Task: estimate the HSE06 on r2SCAN geometries result for a Ga atom (bonded to 4 O; 3.65 Å from the defect) at an O vacancy (charge 0; the missing O was bonded to 2 In and 1 Zn; nearest metals In at 1.7 Å, In at 2.0 Å, Zn at 2.6 Å, Ga at 3.4 Å and Ga at 3.7 Å) in InGaZnO4 (amorphous) (remark: such values missed their lab check; a learned potential made the glass).
Answer: ⁷¹Ga C_Q 21.6 MHz

Q: What does r2SCAN+rVV10 on rescaled r2SCAN geometries give for N trapped at a vacancy in Cu in Fm-3m (N next to 5 Cu, including the vacancy's formation, N taken from NH3 with release of H2) (remark: not checked against measurements)?
A: The energy of solution ΔE_sol (ZPE not included) is 3.76 eV and the dissolution energy with r2SCAN zero-point correction is 3.33 eV.

Q: What does r2SCAN+rVV10 on rev-vdW-DF2 geometries give for an ordered monolayer of the amine C8H19N (R-NH2 → RNH2*, R = octyl) on bare (0001) surface of α-Al2O3 (coverage 2.56 molecules nm⁻², 1 per surface cell) (remark: not checked against measurements)?
A: The reaction energy per molecule relative to the uncoated surface and gas-phase molecules (negative = favorable) is -2.55 eV.

Task: estimate the optB88-vdW//rev-vdW-DF2 result for formation of cyclo[C(CC)CCH(O)CHCHCH]* and H* from cyclo[C(CC)CHCH(O)CHCHCH]* on the Mo(111) facet (remark: not checked against measurements).
Answer: ΔE_rxn (species adsorbed separately) -0.33 eV

Q: What does optB88-vdW//rev-vdW-DF2 give for Al(acac)(CH3CH(CH2)CH3)2 on the mixed Al/Rh termination of RhAl(110) (acac: acetylacetonate) (remark: the same calculation in rev-vdW-DF2 missed its lab check)?
A: The energy of adsorption (negative = exothermic) is -1.84 eV and the formation energy relative to Al(s), CH4(g), H2O(g) and H2(g) is 6.29 eV.

Q: What does optB88-vdW//rev-vdW-DF2 give for the BH/Ru(0001) adsorption system (remark: the same calculation in rev-vdW-DF2 missed its lab check)?
A: The formation energy referenced to gas-phase BH3 and H2 is -1.60 eV.

Task: estimate the r2SCAN result for a freestanding 0.95-nm-thick (110)-oriented thin film of Ir in Fm-3m, no. 225 (7 ML thick).
Answer: N(E_F) 1.37 states/(eV atom)

Q: What does PBEsol + Boltzmann transport with a constant mean free path give for Lu2Zn17 in R-3m, no. 166 (r²SCAN geometry) (remark: the same calculation in r2SCAN missed its lab check; the mean Hall coefficient's sign depends on the scattering that is assumed)?
A: The apparent charge-carrier density from the modulus of the mean Hall constant at 295 K is 3.06 ×10²² cm⁻³ and the μ_H(295 K) per nm of mean free path is 1.09 cm²/(V s).

Q: What does RPBE on rescaled r2SCAN geometries give for a freestanding 0.67-nm-thick (110)-oriented thin film of Rh in Fm-3m, no. 225 (5 ML thick) (remark: this method missed its lab check on elements' work functions)?
A: The work function is 4.36 eV.

Task: estimate the rev-vdW-DF2//r2SCAN+rVV10 result for the reaction O-H* + NiCp2 → O-Ni(C5H5)* + CpH (first ligand exchange) on α-cristobalite SiO2(101) with 4.9 single silanols per nm² (1.63 nm² cell) (remark: not checked against measurements).
Answer: adsorption energy before reaction (negative if bound) -0.57 eV, ΔE_rxn from the separated reactants to the separated products 0.58 eV and energy of the separated products relative to the separated reactants, at the best site found 0.38 eV

Q: What does ωB97M-V/C-PCM//B3LYP-D4 give for the GeH2F-GeH3 + HO2⁻ reaction (aqueous Ge-Ge oxidation, cluster model of Ge) (microsolvated by 3 additional H2O, c(etchant) = 1 mol/L, oxidation in multiple steps) (remark: this method missed its lab check; probably too high, as this functional overestimates saddles with a long O-O bond)?
A: The ΔG(isolated reactants → TS2) at 25 °C (Ge-O forms while Ge-Ge and O-O break in TS2) is 65.8 kJ mol⁻¹.

Q: What does rev-vdW-DF2 give for HCO* → CH* + O* on the Al-terminated Al3Ta(110) surface?
A: The C–O distance in the transition state, breaking bond is 1.76 angstrom, the abs(ν_imag) at the TS, rigid slab is 331 cm^-1, the Bader charge on the adsorbate in the transition state (net) is -2.19 e and the zero-point energy correction to the forward activation energy is -0.04 eV.

Task: estimate the rev-vdW-DF2 result for SiH3SiH2SiH2 adsorbed on Si/Ti-terminated C54-TiSi2(131) (axes a < b < c) (remark: a bond is so stretched that an adsorbate may be little more than its pieces).
Answer: Bader charge on the adsorbate (net) -0.82 e, work function change upon adsorption at one adsorbate per 1.11 nm² 0.13 eV and highest harmonic wavenumber of the adsorbate 2149 cm^-1

Task: estimate the HSE06 ΔSCF on r2SCAN+rVV10 geometries result for a surface O atom (bonded to 3 Hf; 3.9 Å below the adsorbate-free surface's top heavy atom) beside intact adsorbed HfCp(NMe2)3 on amorphous HfO2 with 6.7 OH per nm² (coverage 0.84 per nm²) (remark: its lab check passed, but had no case like this; one small patch, and a learned potential made the glass; at best metastable, as a reacted form is lower; a bond of the surface opens).
Answer: O 1s XPS binding energy referred to the vacuum level of the surface before adsorption and calibrated to a single measured peak 534.27 eV and O 1s binding energy shift relative to the substrate peak -0.08 eV

Task: estimate the r2SCAN + dilute-defect thermodynamics result for the Si_{i} defect in ZrSi2 in Cmcm, no. 63 (remark: not checked against measurements).
Answer: low-temperature effective formation energy at exact stoichiometry 2.92 eV

Q: What does r2SCAN+rVV10 give for polar orthorhombic (Pca21) HfO2 with Ce on 12.5% of the cation sites ((001) film at +2% biaxial strain, one quasi-random Hf28Ce4O64 cell, single domain, axis 1 the long one and 3 along the polarization as counted from fluorite) (remark: not checked against measurements)?
A: The substrate-clamped piezoelectric constant d33,f in the out-of-plane direction is -6.66 pm/V.

Task: estimate the HSE06 ΔSCF on r2SCAN+rVV10 geometries result for a surface Si atom (bonded to Cl and 2 Si, and to O of the adsorbate; 1.9 Å below the adsorbate-free surface's top heavy atom) beside reacted HCOOH (inserted into a surface Si-Si bond) on (2×1)-reconstructed Si(100) surface with each dimer atom capped by one Cl (0.85 nm⁻² coverage) (remark: other products may be lower).
Answer: Si 2p3/2 XPS binding energy referred to the vacuum level of the surface before adsorption and calibrated to a single measured peak 106.62 eV and Si 2p3/2 binding energy shift relative to the substrate peak 1.55 eV

Q: What does harmonic transition-state theory on RPBE//rev-vdW-DF2 give for the surface reaction HCO_ads → CO_ads + H_ads on TiN(100), N/Ti termination?
A: The log10 k_f(200 °C) in s⁻¹ is 12.1, the log10 k_f(300 °C) in s⁻¹ is 12.5, the log10 k_f(400 °C) in s⁻¹ is 12.8 and the log10 of the backward rate constant in site⁻¹ s⁻¹ at 300 °C and unit coverages is 10.0.

Task: estimate the harmonic transition-state theory on r2SCAN+rVV10//rev-vdW-DF2 result for the reaction Ru(chd)(CO)2* → Ru(CO)2* + chd* on Ru/Si-terminated CsCl-type RuSi(110) (chd: 1,3-cyclohexadiene) (remark: the same calculation in rev-vdW-DF2 missed its lab check on barriers).
Answer: log10 k_f(200 °C) in s⁻¹ -2.3, log10 k_f(300 °C) in s⁻¹ 0.4, log10 k_f(400 °C) in s⁻¹ 2.2 and log10 of the backward rate constant in site⁻¹ s⁻¹ at 300 °C and unit coverages 1.0

Q: What does transition-state theory on HSE06-D3(BJ)//r2SCAN+rVV10 give for tricarbonyl(trimethylenemethane)ruthenium adsorbed on a full inhibitor layer of (dimethylamino)trimethylsilane (bound by SiMe3(NMe2) + H* → SiC3H9* + C2H7N; 2.7 per nm²) on a-MoO3 surface (4.1 OH nm⁻²) representing the native oxide of molybdenum (simulation cell cross-section 1.46 nm²) (remark: not checked against measurements; one patch of a glass that a learned potential made; with estimated vibrations)?
A: The log10 of the molecular desorption rate constant in s⁻¹ at 150 °C is 12.7.

Q: What does ωB97M-V//ωB97X-D3(BJ) give for the gas-phase addition pathway from VOCl3 + BH3 to VH(BH2O)Cl3?
A: The κ_Eckart (highest TS, 100 °C) is 1, the κ_Eckart (highest TS, 200 °C) is 1, the κ_Eckart (highest TS, 300 °C) is 1 and the κ_Eckart (highest TS, 400 °C) is 1.

Task: estimate the HSE06 result for the B_{S} defect in Ge4Se3S in P-1, no. 2 (ordered phase of the alloy).
Answer: (+1/−1) charge transition level above the VBM 0.40 eV, (+1/−1) charge transition level below the CBM 1.08 eV, (−1/−2) charge transition level above the VBM 0.71 eV, (−1/−2) charge transition level below the CBM 0.76 eV, (−2/−3) charge transition level above the VBM 0.96 eV and (−2/−3) charge transition level below the CBM 0.52 eV

Q: What does HSE06 give for the V_{Ge}–V_{Ge} pair in Ge (at the measured lattice, charge -1, spin 1/2, about Cs symmetry, nucleus: Ge with 4 Ge at 2.45 to 2.50 Å, 2.5 Å from the atom with the most spin, mean of 2 alike, the higher in isotropic coupling's size of 2 such) (remark: this charge is never the stable one; may be spin-contaminated; the isotropic part lacks core polarization)?
A: The a_iso(⁷³Ge) is -16.8 MHz and the anisotropic ⁷³Ge hyperfine coupling constant b (A∥ = a + 2b) is -2.85 MHz.

Q: What does scalar-relativistic r2SCAN give for an isolated neutral O–Hg atom pair (state: lowest found, energy reference: free atoms) (remark: not checked against measurements)?
A: The interaction potential at an internuclear distance of 1.8 Å is -0.196 eV and the interaction potential at an internuclear distance of 2 Å is -0.568 eV.

Q: What does HSE06 give for the In_{Ge} defect in zinc-blende GeSi in F-43m, no. 216 (ordered model, q = -1)?
A: The In–Si interatomic distance (4 closest Si neighbours) is 2.51 angstrom and the In–Si bond-stretching stiffness for each of the 4 Si atoms closest to In is 7.8 eV/Å².

Task: estimate the RPBE + harmonic transition-state theory on rescaled r2SCAN geometries and vibrations result for H migration by the interstitial mechanism in PtAl2 in Fm-3m (no tunneling) (remark: not checked against measurements; the saddle has a very soft mode, so its vibrations are rough).
Answer: common logarithm of the diffusion constant in m² s⁻¹ at 100 °C -9.4, common logarithm of the diffusion constant in m² s⁻¹ at 400 °C -8.1, common logarithm of the diffusion constant in m² s⁻¹ at 800 °C -7.4, activation energy for diffusion from the Arrhenius slope at 400 °C 0.23 eV and log₁₀ of the diffusivity prefactor in m²/s at 400 °C -6.4

Task: estimate the B2GP-PLYP-D3(BJ)//ωB97X-D3(BJ) result for Si(OH)3⁺ formation from gas-phase SiH(OH)3 (e⁻ + SiH(OH)3 → Si(OH)3⁺ + H + 2e⁻) (remark: not checked against measurements).
Answer: thermochemical threshold at 0 K 10.72 eV

Q: What does ωB97M-V/SMD//B3LYP-D4 give for the breaking of the silicon–silicon bond in SiH(GeH3)2-SiH3 (a molecular model of SiGe) by the HF2⁻ ion in water (3 added explicit waters, c(etchant) = 1 mol/L, along the associative path) (remark: this method missed its lab check)?
A: The E_elec(RC) rel. to isolated reactants is -25.1 kJ mol⁻¹, the electronic energy of the first saddle point (Si–F bond making with 2 H transfers) relative to the separated-reactant asymptote is 16.0 kJ mol⁻¹, the relative electronic energy of the first intermediate (adduct, separated reactants = 0) is 1.0 kJ mol⁻¹, the electronic energy change from the isolated reactants to the second intermediate (bond cleaved, center bearing a new group) is 54.3 kJ mol⁻¹, the electronic energy of the third transition state (2 hydrogen transfers) with respect to the isolated reactants is 67.9 kJ mol⁻¹ and the electronic energy of the product complex relative to the isolated reactants is -108.7 kJ mol⁻¹.

Task: estimate the r2SCAN result for an O atom (bonded to 3 In; to 4 In without the defect; 1.65 Å from the defect) at interstitial H (charge -1; as a hydroxyl; nearest metals In at 2.3 Å, In at 2.6 Å, In at 2.7 Å, In at 2.8 Å and In at 3.0 Å) in In2O3 (amorphous) (remark: not checked against measurements; a learned potential made the glass; it may ionize in a larger cell; metals trap two of the electrons, and in HSE06 such forms are almost never as stable as charge +1; includes a lasting rearrangement of the glass; without the cell's charged background, about 0.2 eV higher per unit of positive charge; with the core hole its sign may differ).
Answer: O 1s XPS binding energy shift (initial-state approximation) referenced to the mean of all O sites in the defect-free film -0.08 eV and change in the atom's initial-state O 1s binding energy on introducing the defect -0.53 eV

Task: estimate the r2SCAN ΔSCF result for a Ga atom (neighbours O at 1.77, 1.78 and 1.83 Å; nearest metal Ga at 2.90 Å; 2.96 Å from the defect) at an O vacancy (charge +2; the missing O was bonded to 1 In, 1 Ga and 2 Zn; nearest metals Zn at 2.4 Å, In at 2.5 Å, Zn at 2.7 Å, Zn at 2.9 Å and Ga at 3.0 Å) in amorphous In-Ga-Zn oxide (In:Ga:Zn = 1:1:2) (remark: not checked against measurements; a learned potential made the glass; includes a lasting rearrangement of the glass; without the cell's charged background, about 0.2 eV higher per unit of positive charge).
Answer: XPS chemical shift ΔE_b of the Ga 2p level relative to its mean in the defect-free film 1.03 eV

Q: What does RPBE on rescaled PBEsol geometries give for a foreign Ag atom on the (111) crystal face of Pt in Fm-3m, no. 225 ((332) vicinal, no reconstruction, step B (close-packed, triangular microfacet), 12.8 Å terraces, 1 Ag/8.3 Å of step) (remark: not checked against measurements)?
A: The energetic preference for the best step site over the best terrace site (positive for accumulation at steps) is 0.29 eV, the change in step energy per unit length on moving Ag from the terrace to the step is -34 meV/Å, the log10 enrichment factor of the preferred step site over the preferred terrace site from dilute-limit Boltzmann statistics at 25 °C is 4.9, the log10 enrichment factor of the preferred step site over the preferred terrace site from dilute-limit Boltzmann statistics at 200 °C is 3.1 and the log10 enrichment factor of the preferred step site over the preferred terrace site from dilute-limit Boltzmann statistics at 400 °C is 2.2.

Q: What does G₀W₀@r2SCAN + r2SCAN relaxation energies give for the H_{Ge} defect in GeSi3 in P-4m2, no. 115 (ordered phase of the alloy) (remark: a less sure level; not converged with the cell's size; not checked against measurements)?
A: The (0/−1) charge transition level above the VBM is 0.80 eV.